DFT results

Formula	Space group	Theory	Calculated band gap [eV]
TaHS2	P6_3/mmc, #194	rev-vdW-DF2	1.9
CsPdSe2	C2/m, #12	HSE06 hybrid DFT	1.7
Rb4ThO4	C2/m, #12	r2SCAN meta-GGA	1.5
MgGa2Si2O8	Cmce, #64	DD-r²SCANH with spin-orbit coupling	7.0